Simulation summary

Calculations on a slab cut parallel to the (110) plane of InMnI3 (roughly 8 angstroms thick, using the ordered phase's crystallographic axes, outermost iodine atoms replaced by chlorine) with HSE06 hybrid DFT yield an E_vac − E_VBM of 6.31 eV.